Q: What does HSE06 on r2SCAN geometries give for a Ga atom (bonded to 6 O at 1.94 to 2.15 Å) in amorphous In-Ga-O with In:Ga = 1:5 (undefected host, quenched structure no. 7) (remark: such values missed their lab check; a learned potential made the glass)?
A: The nuclear quadrupole coupling constant C_Q of ⁷¹Ga is 10.9 MHz.

Q: What does HSE06 on r2SCAN geometries give for a Ga atom (neighbours O at 1.83, 1.88 and 1.89 Å; H at 1.64 Å; nearest metal In at 3.08 Å; 1.64 Å from the defect) at an O vacancy holding two H (charge +2; as one H on metal and a hydroxyl; the missing O was bonded to 2 In and 2 Ga; nearest metals Ga at 1.7 Å, In at 2.3 Å, In at 2.4 Å, Ga at 2.6 Å and In at 3.5 Å) in amorphous oxide with a metal composition of In:Ga:Zn = 3:2:1 (remark: such values missed their lab check; a learned potential made the glass)?
A: The nuclear quadrupole coupling constant C_Q of ⁷¹Ga is -19.0 MHz and the EFG asymmetry parameter η is 0.58.

Q: What does LAK on r2SCAN geometries give for a Ga atom (bonded to 4 O; 3.25 Å from the defect) at interstitial H (charge -1; as H on metal; nearest metals Ga at 1.7 Å, In at 2.3 Å, Ga at 2.9 Å, Ga at 3.2 Å and In at 3.3 Å) in amorphous In-Ga oxide (In:Ga = 3:1) (remark: such values missed their lab check; a learned potential made the glass; usually not the lowest form at this charge; the sign means little, as η is near 1)?
A: The nuclear quadrupole coupling constant C_Q of ⁷¹Ga is -20.5 MHz.

Task: estimate the LAK on r2SCAN geometries result for a Ga atom (bonded to 4 O; 2.78 Å from the defect) at an O vacancy holding one H (charge -1; as H on metal; the missing O was bonded to 2 In and 1 Zn; nearest metals In at 1.8 Å, In at 1.9 Å, Zn at 2.2 Å, Ga at 2.8 Å and Ga at 3.0 Å) in InGaZnO4 with an amorphous structure (remark: such values missed their lab check; a learned potential made the glass; the structure isn't a minimum in HSE06; it may ionize in a larger cell; metals trap two of the electrons, and in HSE06 such forms are almost never as stable as charge +1).
Answer: nuclear quadrupole coupling constant C_Q of ⁷¹Ga -8.7 MHz

Task: estimate the r²SCAN result for a Ga atom (bonded to 4 O at 1.85 to 1.90 Å) in Ga2O3 with an amorphous structure (undefected host, quenched structure no. 5) (remark: such values missed their lab check; a learned potential made the glass).
Answer: nuclear quadrupole coupling constant C_Q of ⁷¹Ga -13.4 MHz and EFG asymmetry parameter η 0.35

Task: estimate the LAK on r2SCAN geometries result for a Ga atom (bonded to 4 O; 3.46 Å from the defect) at interstitial H (charge -1; as H on metal; nearest metals Ga at 1.6 Å, Zn at 2.9 Å, Zn at 3.1 Å, Ga at 3.2 Å and Zn at 3.4 Å) in amorphous Ga-Zn-O with Ga:Zn = 1:2 (remark: such values missed their lab check; a learned potential made the glass; usually not the lowest form at this charge).
Answer: nuclear quadrupole coupling constant C_Q of ⁷¹Ga 13.8 MHz

Task: estimate the HSE06 on r2SCAN geometries result for a Ga atom (bonded to 5 O at 1.85 to 2.02 Å) in amorphous Ga-Zn oxide (Ga:Zn = 1:1) (defect-free, quenched sample 6) (remark: such values missed their lab check; a learned potential made the glass).
Answer: nuclear quadrupole coupling constant C_Q of ⁷¹Ga -2.3 MHz

Q: What does HSE06 on r2SCAN geometries give for a Ga atom (with a share of the trapped electrons; neighbours O at 1.90, 1.93 and 1.95 Å; nearest metal Ga at 2.41 Å; 3.92 Å from the defect) at interstitial H (charge -1; as a hydroxyl; nearest metals Zn at 2.5 Å, Ga at 2.5 Å, Ga at 2.6 Å, Ga at 2.6 Å and Ga at 2.8 Å) in amorphous Ga-Zn-O with Ga:Zn = 5:1 (remark: such values missed their lab check; a learned potential made the glass; metals trap two of the electrons)?
A: The nuclear quadrupole coupling constant C_Q of ⁷¹Ga is -30.0 MHz and the EFG asymmetry parameter η is 0.26.